crystal	case	theory	remark	H-N distance at the transition state (a bond that the reaction forms) [Å]	As-O distance at the transition state (a bond that the reaction forms) [Å]	O-H distance at the transition state (a bond that the reaction breaks) [Å]	As-N distance at the transition state (a bond that the reaction breaks) [Å]
a-SiO2 (4.1 OH/nm²)	reaction O-H* + O-As(NMe2)2* → (O)2As(NMe2)* + HNMe2 (later ligand exchange; following O-H* + As(NMe2)3 → O-As(NMe2)2* + HNMe2; the grafted As is bonded to one O of the surface), 1.45 nm² surface cell	r²SCAN+rVV10	one patch of a glass that a learned potential made; the saddle covers only part of the step	1.02	2.09	2.25	2.27